DFT results

transition-state theory on RPBE//r2SCAN+rVV10 run on GaN(0001) with F at three quarters of a monolayer relative to the top Ga layer, ligand transfer F* + SiHCl(CH3)2 → Cl* + SiHF(CH3)2, which hands Cl to a top Ga atom (originally bonded to 3 N and 3 F), 1.40 nm² cell (remark: r2SCAN+rVV10 missed its lab check on barriers; a barrierless path may exist; a higher saddle may lie on the way; the polar slab has an unscreened field) finished: lg(k/s⁻¹) at 150 °C, reactant already adsorbed = 1.2, lg(k/s⁻¹) at 250 °C, reactant already adsorbed = 3.3, lg(k/s⁻¹) at 350 °C, reactant already adsorbed = 4.7
transition-state theory on rev-vdW-DF2//r2SCAN+rVV10 run on α-cristobalite SiO2(101) at a hydroxyl coverage of 4.9 nm⁻² (one OH per silanol Si), reaction Sn-O-H* + Ti(OMe)4 → Sn-O-Ti(OMe)3* + MeOH (next cycle's ligand exchange; following O-H* + SnCl4 → O-SnCl3* + HCl and then O-SnCl3* + H2O → O-SnCl2(OH)* + HCl and then O-SnCl2(OH)* + H2O → O-SnCl(OH)2* + HCl and then O-SnCl(OH)2* + H2O → O-Sn(OH)3* + HCl; the grafted Sn is bonded to one O and one OH of the surface), 1.63 nm² cell (remark: r2SCAN+rVV10 missed its lab check on barriers; a lower path may exist; other bonds change too; the products lie above the transition state; the starting surface has a lower form) finished: lg(k/s⁻¹) for passage over the barrier from the adsorbed state at 100 °C = 3.5, lg(k/s⁻¹) for passage over the barrier from the adsorbed state at 200 °C = 5.4, lg(k/s⁻¹) for passage over the barrier from the adsorbed state at 300 °C = 6.6, lg(k/s⁻¹) for passage over the barrier from the adsorbed state at 400 °C = 7.5
transition-state theory on ωB97M-V//r2SCAN+rVV10 run on OH-covered bixbyite In2O3(111), bridging OH site density 3.4 per nm², reaction O-H* + O-In(acac)2* → (O)2In(acac)* + Hacac (later ligand exchange; following O-H* + In(acac)3 → O-In(acac)2* + Hacac; the grafted In is bonded to one O and one OH of the surface), 1.78 nm² cell (remark: r2SCAN+rVV10 missed its lab check on barriers; a higher saddle may lie on the way; may be largely strain; the products lie above the transition state) finished: log10 k (k in s⁻¹) at 100 °C = -16.0, log10 k (k in s⁻¹) at 200 °C = -9.9, log10 k (k in s⁻¹) at 300 °C = -5.9, log10 k (k in s⁻¹) at 400 °C = -3.1
transition-state theory on HSE06-D3(BJ)//r2SCAN+rVV10 run on amorphous Si2N2O with NH2, OH and NH surface densities of 1.7, 3.4 and 3.4 nm⁻², respectively, etch step (*NH)2(*O)Si(OH) + HF(g) + HF(g) → (*NH)(*O)SiF(OH) + *NH2 + HF(g) (HF breaking the Si-N back bond, with a second HF as the proton's relay), at the Si that starts bonded to O at 1.62, O at 1.66, N at 1.70 and N at 1.73 Å, whose 1.73 Å bond breaks, 1.18 nm² cell (remark: r2SCAN+rVV10 missed its lab check on barriers; a higher saddle may lie on the way; its edge-sharing tetrahedra may be unusually reactive; one patch of a glass that a learned potential made; one site of one small amorphous model; the surface is metastable, as it has a lower form) finished: log10 of the rate constant in s⁻¹ for passage from the adsorbed state through the TS at 25 °C = -3.8, log10 of the rate constant in s⁻¹ for passage from the adsorbed state through the TS at 250 °C = 3.4, log10 of the rate constant in s⁻¹ for passage from the adsorbed state through the TS at 600 °C = 7.2
transition-state theory on HSE06-D3(BJ)//r2SCAN+rVV10 with a ωB97M-V cluster correction run on otherwise H-terminated Si(001)-(2×1), reaction GeH3SiH3(g) → GeH2SiH3* + H* (dissociative adsorption) at the two atoms of one dimer (bare Si and bare Si), 2.36 nm² cell (remark: r2SCAN+rVV10 missed its lab check on barriers) finished: lg(k/s⁻¹) for passage over the barrier from the adsorbed state at 800 °C = 10.9, lg(k/s⁻¹) for passage over the barrier from the adsorbed state at 1000 °C = 11.2
transition-state theory on HSE06-D3(BJ)//r2SCAN+rVV10 with a ωB97M-V cluster correction run on (0001) face of beta-Si3N4 carrying 6.0 NH2 and 6.0 NH groups per square nanometer, etch step (*N)2(*NH)Si(CH3) + HCl(g) → (*N)2(*NH)SiCl + CH4(g) (HCl replacing CH3), 1.50 nm² cell (remark: r2SCAN+rVV10 missed its lab check on barriers; a higher saddle may lie on the way; a proton is already shared or passed in the adsorbed state; the saddle may be that of another motion; this method's largest rise lies between other states) finished: log10 of the rate constant in s⁻¹ for passage from the adsorbed state through the TS at 25 °C = -19.0, log10 of the rate constant in s⁻¹ for passage from the adsorbed state through the TS at 250 °C = -4.7, log10 of the rate constant in s⁻¹ for passage from the adsorbed state through the TS at 600 °C = 3.0
transition-state theory on rev-vdW-DF2//r2SCAN+rVV10 run on hydroxylated rutile SnO2(110), with 4.7 terminal OH and 4.7 bridging OH per nm², reaction OH* + H2S → SH* + H2O (surface group's replacement), 1.29 nm² cell (remark: not checked against measurements; sensitive to the slab's thickness) finished: common logarithm of the rate constant in s⁻¹ for the adsorbed reactant to cross the barrier at 300 °C = 2.2, common logarithm of the rate constant in s⁻¹ for the adsorbed reactant to cross the barrier at 400 °C = 3.6
transition-state theory on HSE06-D3(BJ)//r2SCAN+rVV10 run on hydroxylated hexagonal La2O3(0001), with 10.0 OH per nm², reaction O-H* + La(iPrCp)3 → O-La(iPrCp)2* + iPrCpH (first ligand exchange), 1.20 nm² cell (remark: r2SCAN+rVV10 missed its lab check on barriers; a higher saddle may lie on the way; crowded by its periodic images; the products lie above the transition state) finished: common logarithm of the rate constant in s⁻¹ for the adsorbed reactant to cross the barrier at 100 °C = 3.1, common logarithm of the rate constant in s⁻¹ for the adsorbed reactant to cross the barrier at 200 °C = 5.1, common logarithm of the rate constant in s⁻¹ for the adsorbed reactant to cross the barrier at 300 °C = 6.4, common logarithm of the rate constant in s⁻¹ for the adsorbed reactant to cross the barrier at 400 °C = 7.4
transition-state theory on rev-vdW-DF2//r2SCAN+rVV10 run on otherwise clean germanium(001)-2×1 with one phosphorus atom bonded to the first atom as its dimer partner, reaction Cl* + H* → HCl(g) (recombinative desorption) at neighbouring atoms of two dimers in one row (Ge-Cl and Ge-H), 2.56 nm² cell (remark: r2SCAN+rVV10 missed its lab check on barriers; the products lie above the transition state) finished: log10 k (k in s⁻¹) at 300 °C = 0.3, log10 k (k in s⁻¹) at 400 °C = 2.3, log10 k (k in s⁻¹) at 500 °C = 3.8
transition-state theory on ωB97M-V//r2SCAN+rVV10 run on β-ZrF4(100) bearing one additional ZrF4 unit, ligand transfer F* + NbCl5 → Cl* + NbFCl4, which hands Cl to the added Zr atom (originally bonded to 6 F), 1.54 nm² cell (remark: r2SCAN+rVV10 missed its lab check on barriers; a higher saddle may lie on the way; a lower path may exist; the products lie above the transition state) finished: lg(k/s⁻¹) at 150 °C, reactant already adsorbed = 7.2, lg(k/s⁻¹) at 250 °C, reactant already adsorbed = 8.3, lg(k/s⁻¹) at 350 °C, reactant already adsorbed = 9.0
transition-state theory on HSE06-D3(BJ)//r2SCAN+rVV10 run on GaAs (110) surface, otherwise clean, reaction CH3* + H* → CH4(g) (recombinative desorption) at two bonded surface atoms (Ga-CH3 and Sb-H), 1.35 nm² cell (remark: r2SCAN+rVV10 missed its lab check on barriers) finished: log10 k (k in s⁻¹) at 400 °C = 3.3, log10 k (k in s⁻¹) at 550 °C = 5.1, log10 k (k in s⁻¹) at 700 °C = 6.3
transition-state theory on rev-vdW-DF2//r2SCAN+rVV10 run on InN (10-10) surface, otherwise clean, reaction NH2* → NH* + H* (decomposition of an adsorbed fragment; the group's H moves to a surface N atom that is three or more bonds from its site, and its N atom bonds to a surface In atom that is two bonds from its site) at two bonded surface atoms (In-NH2 and N-H), 1.61 nm² cell (remark: r2SCAN+rVV10 missed its lab check on barriers; the surface rearranged as it relaxed) finished: log10 k (k in s⁻¹) at 400 °C = 3.6, log10 k (k in s⁻¹) at 550 °C = 5.3, log10 k (k in s⁻¹) at 700 °C = 6.5
transition-state theory on rev-vdW-DF2//r2SCAN+rVV10 run on H-terminated Ge(100)-(2×1) with one H per dimer atom, reaction Ge-H* + AlCl3 → Ge-AlCl2* + HCl (ligand exchange on a hydrogen-ended surface), 1.28 nm² cell (remark: not checked against measurements; a higher saddle may lie on the way; other bonds change too; the products lie above the transition state) finished: common logarithm of the rate constant in s⁻¹ for the adsorbed reactant to cross the barrier at 300 °C = 3.0, common logarithm of the rate constant in s⁻¹ for the adsorbed reactant to cross the barrier at 400 °C = 4.5
transition-state theory on r2SCAN+rVV10 run on clean InAs(110) surface, reaction Ga(C2H5)3(g) → Ga(C2H5)2* + C2H5* (dissociative adsorption; Ga(C2H5)2 goes to the As atom and C2H5 to the In atom) at two bonded surface atoms (bare In and bare As), 1.57 nm² cell (remark: this method missed its lab check on barriers; a higher saddle may lie on the way; a lower path may exist) finished: common logarithm of the rate constant in s⁻¹ for the adsorbed reactant to cross the barrier at 400 °C = 8.2, common logarithm of the rate constant in s⁻¹ for the adsorbed reactant to cross the barrier at 550 °C = 8.9, common logarithm of the rate constant in s⁻¹ for the adsorbed reactant to cross the barrier at 700 °C = 9.3
transition-state theory on r2SCAN+rVV10 run on hydroxylated wurtzite ZnO(0001), with 5.6 bridging OH per nm², reaction O-In(NMe2)2* + H2O → O-In(NMe2)(OH)* + HNMe2 (co-reactant's ligand exchange; following O-H* + In(NMe2)3 → O-In(NMe2)2* + HNMe2; the grafted In is bonded to one O and one OH of the surface), 1.08 nm² cell (remark: this method missed its lab check on barriers; a barrierless path may exist; the polar slab has an unscreened field; the products lie above the transition state; the reference surface relaxed to a lower form) finished: log10 of the rate constant in s⁻¹ from an intermediate at 100 °C = 11.5, log10 of the rate constant in s⁻¹ from an intermediate at 200 °C = 11.9, log10 of the rate constant in s⁻¹ from an intermediate at 300 °C = 12.1
transition-state theory on ωB97M-V//r2SCAN+rVV10 run on LaF3(0001), ligand transfer F* + SiHCl3 → Cl* + SiHFCl2, which hands Cl to a top La atom (originally bonded to 9 F), 1.33 nm² cell (remark: r2SCAN+rVV10 missed its lab check on barriers; a higher saddle may lie on the way; other bonds change too) finished: lg(k/s⁻¹) at 150 °C, reactant already adsorbed = 10.4, lg(k/s⁻¹) at 250 °C, reactant already adsorbed = 10.8, lg(k/s⁻¹) at 350 °C, reactant already adsorbed = 11.1
transition-state theory on r2SCAN+rVV10 run on Ta(110) at a terrace loading of 0.8 Cl/nm², etch step *TaOCl + *Cl → TaOCl2(g) (the Ta is an adatom, and takes Cl from the terrace), 1.23 nm² cell (remark: not checked against measurements; a higher saddle may lie on the way; the products lie above the transition state) finished: log10 k for crossing the barrier at 25 °C (k in s⁻¹) = -1.7, log10 k for crossing the barrier at 250 °C (k in s⁻¹) = 4.4, log10 k for crossing the barrier at 600 °C (k in s⁻¹) = 7.7
transition-state theory on rev-vdW-DF2//r2SCAN+rVV10 run on monoclinic HfO2(001) bearing 7.6 bridging OH per nm² (hydroxylated), reaction O-AlMe2* + H2O → O-AlMe(OH)* + CH4 (co-reactant's ligand exchange; following O-H* + AlMe3 → O-AlMe2* + CH4; the grafted Al is bonded to two O and one OH of the surface), 1.06 nm² cell (remark: r2SCAN+rVV10 missed its lab check on barriers; the barrier may be largely the molecule's release from another site) finished: lg(k/s⁻¹) for passage over the barrier from the adsorbed state at 400 °C = 5.8
transition-state theory on r2SCAN+rVV10 run on OH-covered a-InGaZnO4 with 6.9 OH sites per nm², reaction O-H* + W(NtBu)2(NMe2)2 → O-W(NtBu)2(NMe2)* + HNMe2 (first ligand exchange), 1.16 nm² cell (remark: this method missed its lab check on barriers; crowded by its periodic images; one patch of a glass that a learned potential made) finished: lg(k/s⁻¹) for passage over the barrier from the adsorbed state at 100 °C = 9.3, lg(k/s⁻¹) for passage over the barrier from the adsorbed state at 200 °C = 9.8, lg(k/s⁻¹) for passage over the barrier from the adsorbed state at 300 °C = 10.1, lg(k/s⁻¹) for passage over the barrier from the adsorbed state at 400 °C = 10.3
transition-state theory on rev-vdW-DF2//r2SCAN+rVV10 run on clean Co(0001), reaction TiCl4 → TiCl3* + Cl* (dissociative adsorption), 0.84 nm² cell (remark: r2SCAN+rVV10 missed its lab check on barriers) finished: common logarithm of the rate constant in s⁻¹ for the adsorbed reactant to cross the barrier at 100 °C = 9.7, common logarithm of the rate constant in s⁻¹ for the adsorbed reactant to cross the barrier at 200 °C = 10.3, common logarithm of the rate constant in s⁻¹ for the adsorbed reactant to cross the barrier at 300 °C = 10.8, common logarithm of the rate constant in s⁻¹ for the adsorbed reactant to cross the barrier at 400 °C = 11.1
transition-state theory on rev-vdW-DF2//r2SCAN+rVV10 run on bare anatase TiO2(101), reaction AlMe2(OiPr) → AlMe(OiPr)* + Me* (dissociative adsorption), 1.16 nm² cell (remark: r2SCAN+rVV10 missed its lab check on barriers; a lower path may exist) finished: lg(k/s⁻¹) for passage over the barrier from the adsorbed state at 100 °C = 2.8, lg(k/s⁻¹) for passage over the barrier from the adsorbed state at 200 °C = 5.1, lg(k/s⁻¹) for passage over the barrier from the adsorbed state at 300 °C = 6.6, lg(k/s⁻¹) for passage over the barrier from the adsorbed state at 400 °C = 7.6
transition-state theory on rev-vdW-DF2//r2SCAN+rVV10 run on Ru(10-10) at a terrace loading of 1.1 Cl/nm², etch step *RuOCl + *Cl → RuOCl2(g) (the Ru is an adatom, and takes Cl from the terrace), 0.92 nm² cell (remark: not checked against measurements; its electronic state is in doubt; r2SCAN+rVV10's magnetism here may be an artefact; the products lie above the transition state) finished: log10 k for crossing the barrier at 25 °C (k in s⁻¹) = 5.0, log10 k for crossing the barrier at 250 °C (k in s⁻¹) = 8.3, log10 k for crossing the barrier at 600 °C (k in s⁻¹) = 10.0
transition-state theory on r2SCAN+rVV10 run on clean Cu(111), reaction NH3 → NH2* + H* (dissociative adsorption), 0.88 nm² cell (remark: this method missed its lab check on barriers) finished: common logarithm of the rate constant in s⁻¹ for the adsorbed reactant to cross the barrier at 400 °C = 2.0
transition-state theory on HSE06-D3(BJ)//r2SCAN+rVV10 run on hydroxylated (0001) surface of α-Al2O3 with a bridging OH density of 15.3 nm⁻², reaction O-H* + Ga2Cl6 → O-Ga2Cl5* + HCl (first ligand exchange), 1.37 nm² cell (remark: r2SCAN+rVV10 missed its lab check on barriers; a barrierless path may exist; a higher saddle may lie on the way; the products lie above the transition state) finished: common logarithm of the rate constant in s⁻¹ for the adsorbed reactant to cross the barrier at 100 °C = -1.5, common logarithm of the rate constant in s⁻¹ for the adsorbed reactant to cross the barrier at 200 °C = 1.6, common logarithm of the rate constant in s⁻¹ for the adsorbed reactant to cross the barrier at 300 °C = 3.7, common logarithm of the rate constant in s⁻¹ for the adsorbed reactant to cross the barrier at 400 °C = 5.1
transition-state theory on rev-vdW-DF2//r2SCAN+rVV10 run on H-covered 3C-SiC(001)-2×1, reaction H* + H* → H2(g) (recombinative desorption) at the two atoms of one dimer (Si-H and Si-H), 1.52 nm² cell (remark: r2SCAN+rVV10 missed its lab check on barriers; a higher saddle may lie on the way; other bonds change too) finished: log10 k (k in s⁻¹) at 1100 °C = 1.8, log10 k (k in s⁻¹) at 1350 °C = 3.7, log10 k (k in s⁻¹) at 1600 °C = 5.1
transition-state theory on r2SCAN+rVV10 run on clean Si(001)-2×1 with +3.0% in-plane biaxial strain, reaction In (second layer) + Si (top layer) → In (top layer) + Si (second layer) (direct exchange between the top two layers; the two bonded atoms swap places directly, with no adatom or vacancy to help), 2.51 nm² cell (remark: not checked against measurements; a bare dimer is flat rather than buckled in some state; its electronic state is in doubt; on this stretched face a flat dimer may be lower) finished: log10 k (k in s⁻¹) at 400 °C = 4.5, log10 k (k in s⁻¹) at 600 °C = 6.6, log10 k (k in s⁻¹) at 800 °C = 7.9, log10 k (k in s⁻¹) at 1000 °C = 8.7
transition-state theory on RPBE//r2SCAN+rVV10 run on Ti(0001) at a terrace loading of 0.8 Br/nm², etch step *Ti + *Br → TiBr(g) (the Ti is an adatom, and takes Br from the terrace), 1.19 nm² cell (remark: not checked against measurements; its electronic state is in doubt; r2SCAN+rVV10's magnetism here may be an artefact; the products lie above the transition state; the saddle may be that of another motion) finished: log10 k for crossing the barrier at 25 °C (k in s⁻¹) = 10.0, log10 k for crossing the barrier at 250 °C (k in s⁻¹) = 11.0, log10 k for crossing the barrier at 600 °C (k in s⁻¹) = 11.5
transition-state theory on RPBE//r2SCAN+rVV10 run on Ni(111) with 4.8 Cl per nm² on its terrace, etch step *NiCl + *Cl → NiCl2(g) (the Ni is an adatom, and takes Cl from the terrace), 0.83 nm² cell (remark: not checked against measurements; another form of the site takes a further ligand with no barrier; the products lie above the transition state; the saddle may be that of another motion) finished: log10 k for crossing the barrier at 25 °C (k in s⁻¹) = 11.2, log10 k for crossing the barrier at 250 °C (k in s⁻¹) = 11.8, log10 k for crossing the barrier at 600 °C (k in s⁻¹) = 12.1
transition-state theory on HSE06-D3(BJ)//r2SCAN+rVV10 run on hydroxylated MgO(111), with 13.1 bridging OH per nm², reaction O-H* + SiH3(NiPr2) → O-SiH3* + HNiPr2 (first ligand exchange), 0.91 nm² cell (remark: r2SCAN+rVV10 missed its lab check on barriers; a higher saddle may lie on the way; a lower path may exist) finished: lg(k/s⁻¹) for passage over the barrier from the adsorbed state at 100 °C = 2.2, lg(k/s⁻¹) for passage over the barrier from the adsorbed state at 200 °C = 4.1, lg(k/s⁻¹) for passage over the barrier from the adsorbed state at 300 °C = 5.3, lg(k/s⁻¹) for passage over the barrier from the adsorbed state at 400 °C = 6.2
transition-state theory on rev-vdW-DF2//r2SCAN+rVV10 run on (110) surface of AlAs, otherwise clean, reaction H* + H* → H2(g) (recombinative desorption) at two top atoms that face each other across a trough (Al-H and As-H), 1.36 nm² cell (remark: r2SCAN+rVV10 missed its lab check on barriers) finished: log₁₀ k at 400 °C (barrier crossing, k in s⁻¹) = 9.5, log₁₀ k at 550 °C (barrier crossing, k in s⁻¹) = 10.2, log₁₀ k at 700 °C (barrier crossing, k in s⁻¹) = 10.6
transition-state theory on ωB97M-V//r2SCAN+rVV10 run on clean (001) facet of monoclinic WO3, reaction WF6 → WF5* + F* (dissociative adsorption), 1.08 nm² cell (remark: r2SCAN+rVV10 missed its lab check on barriers) finished: common logarithm of the rate constant in s⁻¹ for the adsorbed reactant to cross the barrier at 300 °C = 6.5, common logarithm of the rate constant in s⁻¹ for the adsorbed reactant to cross the barrier at 400 °C = 7.1
transition-state theory on RPBE//r2SCAN+rVV10 run on Si0.5Ge0.5(100)-2×1 capped with one Cl per dimer atom, etch step (*Si)SiCl3 + Cl(g) → *Si• + SiCl4(g) (Cl• breaking the last Si-Si back bond; once the site has reacted with 2 Cl2), at a site where one Si atom starts bonded to Cl at 2.05, Cl at 2.06, Cl at 2.06, Si at 2.46 Å, 1.22 nm² cell (remark: r2SCAN+rVV10 missed its lab check on barriers; includes the strain of a crowded layer; one random arrangement of the alloy; semilocal DFT tends to lower or remove radicals' barriers) finished: lg(k/s⁻¹) at 25 °C, reactant already adsorbed = 4.3, lg(k/s⁻¹) at 250 °C, reactant already adsorbed = 7.7